Calculated properties

Task: estimate the PBEsol on HSE06 geometries result for the Nb_Zr–F_O center in m-zirconia (charge 0, spin 1, on the O site with 3 Zr at a mean 2.09 Å, about C1 symmetry, nucleus: O with 3 Zr at 2.14 to 2.27 Å and 1 Nb at 2.28 Å, 2.28 Å from the atom with the most spin).
Answer: isotropic ¹⁷O HFCC 0.92 MHz, electron–nuclear dipolar coupling constant T for ¹⁷O (A∥ = A_iso + 2T) 1.36 MHz, eQV_zz/h at the ¹⁷O nucleus -0.70 MHz and atomic spin population (Voronoi partitioning) 0.046 electrons